compound	symmetry	system	method	remark	result
CaAg2Ge2	I4/mmm	on the lattice of CaNi2Ge2	TM	-	density of states N(E) averaged over approximately E_F ± 0.2 eV 0.234 states/eV per atom
BaAg2Se2	P-3m1	with the lattice vectors of SrAg2Se2	vdW-DF2	-	calculated lowest direct bandgap 0.566 eV
Fe2Mn5CoAl4	I4mm	-	DFT (r2SCAN)	-	ρ 5.813 g/cc; ⟨d_NN⟩ 2.541 Å; a 4.204 Å; cell parameter along the c axis 17.88 Å; avg. distance from Co to its 8 NNs 2.511 Å; avg. distance from Mn to its 8 NNs 2.592 Å
PbSi7C2Ge6	Imm2	[001] axis strained uniaxially by +1.6%	r²SCAN+rVV10	-	density of states N(E) averaged over approximately E_F ± 0.4 eV 0.195 states/eV per atom
InAl3O6	Cm	-	DFT (PBEsol)	-	static relative permittivity 10
CdZn3S3Te	P3m1	P = 0.5 GPa	DFT (r2SCAN)	-	lowest zone-center optical phonon frequency (negative if imaginary) 39.21 1/cm
SiCO4	P1	-	DFT (r2SCAN)	-	bulk modulus B_0 74 GPa
Y2PdAg	P4/mmm	(110) in-plane biaxial strain of -1%	PBEsol+DMFT	-	largest persistent d-electron local moment in the paramagnet 0.000 μB; largest instantaneous d-shell magnetic moment 0.748 μB; ratio of the quasiparticle effective mass to the band mass 1.004
Al2SeSBr2	P-1	with the lattice vectors of Al2SeSCl2	rVV10	-	lowest zone-center optical phonon frequency (negative if imaginary) 49.99 1/cm
ZnCdSe2	P4/mmm	-	DFT (PBEsol)	-	density of states N(E) averaged over approximately E_F ± 0.2 eV 0.320 states/eV per atom; Fermi-surface average of v_F 4.150 10⁵ m/s
CaIrGaZn	R3m	-	DFT-LDA	doubtful: it includes the strain energy of another functional's geometry	enthalpy of formation -0.4 eV atom⁻¹
Fr4ZnP2	R-3m	-	PET-MAD-S 1.6 (machine-learned potential)	-	elastic constant C44 8.76 GPa; Hill-averaged Poisson ratio 0.311; longitudinal sound velocity v_l (polycrystalline) 2.184 km s⁻¹; transverse wave speed c_T in a polycrystalline solid 1.143 km s⁻¹; Debye temperature (elastic) 107.9 K